We ran HSE06+SOC on electrons in Ba2MgAsP [Cmc21] and found that its peak thermoelectric power factor per relaxation time at 300 K for a thermopower magnitude of 100 μV/K or more is 3.5 ×10¹⁰ W/(m K² s), its peak thermoelectric power factor per relaxation time at 600 K for a thermopower magnitude of 100 μV/K or more is 12 ×10¹⁰ W/(m K² s) and its peak thermoelectric power factor per relaxation time at 900 K for a thermopower magnitude of 100 μV/K or more is 31 ×10¹⁰ W/(m K² s).
We ran HSE06+SOC on electrons in SrNb2O6 [P21/c] and found that its maximum power factor divided by relaxation time at 300 K is 11 ×10¹⁰ W/(m K² s), its maximum power factor divided by relaxation time at 600 K is 28 ×10¹⁰ W/(m K² s) and its maximum power factor divided by relaxation time at 900 K is 43 ×10¹⁰ W/(m K² s).
We ran r2SCAN+SOC on positive charge carriers (holes) in AsMg2N3 [Cmc2_1, No. 36] and found that its maximum power factor divided by relaxation time at 300 K is 17 ×10¹⁰ W/(m K² s), its maximum power factor divided by relaxation time at 600 K is 48 ×10¹⁰ W/(m K² s) and its maximum power factor divided by relaxation time at 900 K is 62 ×10¹⁰ W/(m K² s).
When holes in Ag2HgSnTe3S [Cm] is calculated with r2SCAN+SOC (remark: The undoped crystal's own electrons and holes change the coefficient by 10 μV/K or more up to 10¹⁸ per cm³ at 300 K, up to 10¹⁹ at 600 K and up to 10²⁰ at 900 K, and the second set's often at heavier doping and lower temperature too. Those values, of which some even have their sign reversed, hang on the gap, and on giving electrons and holes the same relaxation time. r2SCAN usually makes a gap too narrow. HSE06 gives these bands a gap of 0.43 eV), the peak thermoelectric power factor per relaxation time at 300 K for a thermopower magnitude of 100 μV/K or more is 6.1 ×10¹⁰ W/(m K² s).
When electrons in InAsTe3 [P21/m] is calculated with HSE06+SOC, the peak thermoelectric power factor per relaxation time at 300 K for a thermopower magnitude of 100 μV/K or more is 2.5 ×10¹⁰ W/(m K² s), the peak thermoelectric power factor per relaxation time at 600 K for a thermopower magnitude of 100 μV/K or more is 16 ×10¹⁰ W/(m K² s) and the peak thermoelectric power factor per relaxation time at 900 K for a thermopower magnitude of 100 μV/K or more is 46 ×10¹⁰ W/(m K² s).
We ran HSE06+SOC on n-type conduction in AuLaS3Sr [Cmcm, No. 63] and found that its peak thermoelectric power factor per relaxation time at 300 K for a thermopower magnitude of 100 μV/K or more is 6.2 ×10¹⁰ W/(m K² s).
When n-type conduction in plumboselite (O5Pb3Se) [Cmc2_1, No. 36] is calculated with HSE06+SOC, the peak thermoelectric power factor per relaxation time at 300 K for a thermopower magnitude of 100 μV/K or more is 7.5 ×10¹⁰ W/(m K² s).
We ran HSE06+SOC on electrons in SrCa4Te5 [I4/mmm] and found that its maximum power factor divided by relaxation time at 300 K is 9.8 ×10¹⁰ W/(m K² s), its maximum power factor divided by relaxation time at 600 K is 24 ×10¹⁰ W/(m K² s) and its maximum power factor divided by relaxation time at 900 K is 44 ×10¹⁰ W/(m K² s).
When positive charge carriers (holes) in Be3Se4Zn [P-43m, No. 215] is calculated with HSE06+SOC, the maximum power factor divided by relaxation time at 300 K is 7.3 ×10¹⁰ W/(m K² s), the maximum power factor divided by relaxation time at 600 K is 26 ×10¹⁰ W/(m K² s) and the maximum power factor divided by relaxation time at 900 K is 53 ×10¹⁰ W/(m K² s).
We ran r2SCAN+SOC on positive charge carriers (holes) in O7Ta2Zn2 [C2/c, No. 15] and found that its maximum power factor divided by relaxation time at 300 K is 11 ×10¹⁰ W/(m K² s), its maximum power factor divided by relaxation time at 600 K is 20 ×10¹⁰ W/(m K² s) and its maximum power factor divided by relaxation time at 900 K is 21 ×10¹⁰ W/(m K² s).
We ran r2SCAN+SOC on electrons in BiAlF6 [R-3] (remark: The electrons are so heavy that they may hop rather than move in bands, which the calculation assumes) and found that its maximum power factor divided by relaxation time at 300 K is 14 ×10¹⁰ W/(m K² s), its maximum power factor divided by relaxation time at 600 K is 11 ×10¹⁰ W/(m K² s) and its maximum power factor divided by relaxation time at 900 K is 7.9 ×10¹⁰ W/(m K² s).
When n-type conduction in rhombohedral GaLaO3 is calculated with r2SCAN+SOC, the maximum power factor divided by relaxation time at 300 K is 2.9 ×10¹⁰ W/(m K² s), the maximum power factor divided by relaxation time at 600 K is 8.1 ×10¹⁰ W/(m K² s) and the maximum power factor divided by relaxation time at 900 K is 14 ×10¹⁰ W/(m K² s).